Within ωB97X-D3(BJ), the transition state of the gas-phase oxygen transfer RhH(PF3)3 + N2O → RhH(O)(PF3)3 + N2 (triplet path, step 2 of 2) is found to have an interatomic distance R(N-O) for the bond cleaved during the reaction of 1.54 Å, a Mayer bond order of the N–O bond broken in the reaction of 0.73, a d(Rh–O) for the bond formed by the reaction of 2.04 Å and a Rh-O Mayer bond order (bond formed by the reaction) of 0.66.
A surface Hf atom (bonded to 4 F and 4 O; 2.2 Å below the adsorbate-free surface's top heavy atom) beside intact adsorbed H2S on F-terminated m-HfO2(-111) (18.3 F nm⁻²) (coverage 0.76 per nm²) was studied in PBEsol ΔSCF on r²SCAN+rVV10 geometries (remark: its lab check passed, but had no case like this; the surface is metastable, as it has a lower form; its calibration, in a metal, may not carry over; a bond of the surface opens; less sure for a transition metal in a compound), where its Hf 4f7/2 core ionization energy (relative to the vacuum level of the surface with no adsorbate, calibrated using one experimental peak) equals 24.25 eV.
Within LDA on r²SCAN+rVV10 geometries, a freestanding ZrO2 membrane with (001) faces and 6 cation layers, derived from the polar oIII polymorph (Pca2_1) (polar axis c, with 1 H2O taken up on each face per 27 Å² cell, faces named by its polarization as cut) (remark: not checked against measurements; the film left that phase as it relaxed, and what it became depends on the search) is found to have a surface excess energy per unit area relative to the parent crystal and gaseous H2O at 0 K, averaged over both sides of 0.399 J/m².
Within PBEsol on HSE06 geometries, W at the Ga position (W(Ga)) in beta-gallium oxide [C2/m, #12] (charge 0, spin 3/2, on the Ga site with 6 O at a mean 2.00 Å, about Cs symmetry, nucleus: W with 6 O at 2.07 to 2.14 Å, part of the defect and with the most spin) is found to have a local spin population from Voronoi analysis of 1.975 electrons.
A pair made of Ca at the Al position and an interstitial H atom (Ca(Al)–H(i)) in wurtzite aluminum nitride [P6_3mc, #186] (net spin 1 μB at charge +1 and 0 μB at charge 0) was studied in HISS (remark: such barriers missed their lab check, and real ones can be far lower), where its classical barrier for hole capture at charge state 0 (configuration-coordinate diagram) equals 0.00 eV and its Marcus barrier for hole capture in charge state 0 equals 0.00 eV.
the reaction Ni(CH3C(O)CHC(CH2)O)(acac)* → Ni(acac)* + CH3C(O)CHC(CH2)O* on Si-terminated NiSi2(111) (acac: acetylacetonate) was studied in harmonic transition-state theory on RPBE//rev-vdW-DF2 (remark: the barrier may be far too high, as the path may not begin at the reactant's lowest pose), where its log10 of the rate constant of the forward reaction in s⁻¹ at 200 °C equals 13.0, its log10 of the rate constant of the forward reaction in s⁻¹ at 300 °C equals 13.1, its log10 of the rate constant of the forward reaction in s⁻¹ at 400 °C equals 13.1 and its log10 of the reverse reaction rate per site in s⁻¹ at unit coverages and 300 °C equals 5.2.
Randomly distributed substitutional Pd on Mo sites in cubic Mo (molybdenum) [Im-3m, #229] (12.0 per 100 lattice sites) was studied in GGA-PBEsol, where its typical nearest-neighbor distance d(Pd–Pd) equals 2.95 Å, its typical interatomic distance from palladium to the closest molybdenum atom equals 2.71 Å and its typical nearest-neighbor distance d(Mo–Mo) equals 2.64 Å.
gaseous BOCl2 (name: dichlorooxoboron) was studied in binary-encounter-Bethe (BEB) theory on G0W0 levels//ωB97X-D3(BJ) (remark: not checked against measurements), where its k_ion (Maxwellian electrons, k_BT = 2 eV) equals 9.2e-17 m³/s, its k_ion (Maxwellian electrons, k_BT = 3 eV) equals 1.1e-15 m³/s, its k_ion (Maxwellian electrons, k_BT = 5 eV) equals 9.2e-15 m³/s and its k_ion (Maxwellian electrons, k_BT = 10 eV) equals 5.6e-14 m³/s.
CH2C(OH)CHCO on the (100) surface of rhodium was studied in rev-vdW-DF2, where its shortest adsorbate-to-substrate C–Rh bond distance equals 2.00 Å, its shortest adsorbate-to-substrate O–Rh bond distance equals 2.19 Å, its longest C-C bond length in the adsorbate equals 1.47 Å and its longest carbon-oxygen bond length in the adsorbate equals 1.40 Å.
Within PBE0-D3(BJ) on r²SCAN+rVV10 geometries, the reaction Si-O + H2S → Si-SH + H-O of one molecule with one Si-O bond in SiOCN glass (H atomic fraction 11%, model stoichiometry Si40O40N18C10H14) (at one 1.61 Å bond picked as typical, with the attacked Si bonded to 2 O, 1 N and 1 C, and the leaving O to 2 Si at an angle of 152° to the bond) (remark: not checked against measurements; the glass is a bond-switching model) is found to have an encounter complex energy relative to the infinitely separated molecule and glass of 0.38 eV.
An interstitial Pt atom (Pt(i)) in zinc-blende aluminum phosphide was studied in DD-RSH-CAM (remark: a lower state may be missing; spin-orbit coupling matters here, and is left out; less sure for a partly filled d or f shell; a charge may not be stable; this method missed its lab check), where its (2+/+) CTL above the VBM equals 0.20 eV and its (2+/+) CTL below the CBM equals 2.29 eV.
Within r²SCAN on HSE06 geometries, a pair made of Hf at the Si position and Sn at the Si position (Hf(Si)–Sn(Si)) in low quartz (silica) (charge -1, spin 1/2, about C1 symmetry, nucleus: O with 1 Si at 1.58 Å and 1 Sn at 2.02 Å, 2.02 Å from the atom with the most spin) (remark: a lower, rearranged state exists; in a test radical the isotropic part was over 25% off the all-electron value) is found to have an isotropic part of the ¹⁷O hyperfine tensor of -127 MHz and an axial component of the ¹⁷O hyperfine tensor, (A∥ − A_iso)/2 of -25.3 MHz.